Calculated properties

Calculations on Fr2SrF4 (francium strontium fluoride) [#139] with r2SCAN yield an energy offset between the first and second valence bands of 0.00 eV.
With r2SCAN, we obtain for Li2O [Pnma] an energy offset between the first and second valence bands of 0.00 eV.
Calculations on C3H6ClNO [P21/c] with r2SCAN+rVV10 yield an energy offset between the first and second valence bands of 0.00 eV.
Calculations on BaYF5 (barium yttrium fluoride) [#123] with r2SCAN yield an energy offset between the first and second valence bands of 0.00 eV.
Calculations on Mg2Te3O8 [#15] with r2SCAN yield an energy offset between the first and second valence bands of 0.12 eV.
With r2SCAN, we obtain for Y2ZrS5 (yttrium zirconium sulfide) [#62] an energy offset between the first and second valence bands of 0.12 eV.
With r2SCAN+rVV10, we obtain for TlHg3Sb2Br3 [#57] an energy offset between the first and second valence bands of 0.41 eV.
Calculations on Pm2GeI2 [#164] with r2SCAN+rVV10 yield an energy offset between the first and second valence bands of 0.00 eV.
With r2SCAN, we obtain for Sr7NbSi2N9 [#11] an energy offset between the first and second valence bands of 0.17 eV.
With r2SCAN, we obtain for LaAc2NpO8 (lanthanum actinium neptunium oxide) [#10] an energy offset between the first and second valence bands of 0.13 eV.
Calculations on TlRh(SO4)2 [#12] with r2SCAN yield an energy offset between the first and second valence bands of 0.26 eV.
Calculations on Ba4TiN4 (barium titanium nitride) [#2] with r2SCAN yield an energy offset between the first and second valence bands of 0.28 eV.
With r2SCAN, we obtain for Ag3CuS2 (silver copper sulfide) [#1] an energy offset between the first and second valence bands of 0.38 eV.
With r2SCAN, we obtain for Ca2AuAs [Fm-3m] an energy offset between the first and second valence bands of 1.37 eV.
With r2SCAN+rVV10, we obtain for Na4Dy3ErSe8 (sodium dysprosium erbium selenide) [#166] an energy offset between the first and second valence bands of 0.00 eV.
With r2SCAN+rVV10, we obtain for C10H11Cl2N3Pd [#2] an energy offset between the first and second valence bands of 0.03 eV.
Calculations on KAgPo [#129] with r2SCAN+rVV10 yield an energy offset between the first and second valence bands of 0.00 eV.
With r2SCAN+rVV10, we obtain for Sr4Te3S [#13] an energy offset between the first and second valence bands of 0.01 eV.
Calculations on ZnCo2Se4 (zinc cobalt selenide) [#227] with r2SCAN yield an energy offset between the first and second valence bands of 0.00 eV.
Calculations on Sm10S19 (samarium sulfide) [#86] with r2SCAN yield an energy offset between the first and second valence bands of 0.00 eV.
Calculations on Zn3GaAlSe6 (zinc gallium aluminum selenide) [#146] with r2SCAN yield an energy offset between the first and second valence bands of 0.02 eV.
Calculations on Tl3ScF6 [Fm-3m] with r2SCAN yield an energy offset between the first and second valence bands of 2.03 eV.
With r2SCAN, we obtain for Ag2MoI4O14 [C2/c] an energy offset between the first and second valence bands of 0.00 eV.
Calculations on CaAgRhF6 (calcium silver rhodium fluoride) [#102] with r2SCAN yield an energy offset between the first and second valence bands of 0.04 eV.